Calculated properties

Sn3CdO4 (space group P4mm), on the lattice of Sn3ZnO4 by PBE+D3(BJ) => average nearest-neighbor distance ⟨dNN⟩ 2.216 Å, mean Cd-site bond distance (CN = 4) 2.289 Å
FeAsI (space group Pmn2_1) by SevenNet-0 (machine-learned potential) => modulus of rigidity (Hill average) 45.26 GPa, E_VRH 120.3 GPa, Poisson's ratio (Hill) 0.329, polycrystalline longitudinal sound velocity 4.918 km/s, polycrystalline shear wave velocity 2.482 km/s, Debye temperature (elastic) 308.3 K
Fe4Ni (space group Fmmm), (001) in-plane biaxial strain of -1% by DFT-LDA => magnetic moment 2.03 μB per atom; vs experiment: unstrained Fe0.8Ni0.2 (alloy): saturation moment per atom 2.22 μB
YLuScAlO6 (space group R3), on the lattice of LuInScAlO6 by DFT (r2SCAN) => CBM effective mass 2.05 m_0
TaVC2 (space group P-6m2) by DFT (PBEsol) => atomic volume 11.8 Å3/atom
TiNiCu2Al8 (space group P422), (110) in-plane biaxial strain of +1.2% by SevenNet-l3i5 (machine-learned potential) => strain energy per atom 1.342 meV atom⁻¹, mean biaxial stress (tension positive) 1.135 GPa
TiRu2Al (space group P4/mmm), +2% [001] uniaxial strain by DFT (PBEsol) => strain averaged over the two transverse directions -0.525 %
TiWC2 (space group R-3m) by DFT (r2SCAN) => density of states within about 0.2 eV of the Fermi energy 0.300 states/eV per atom, ⟨vF⟩ 6.115 10⁵ m/s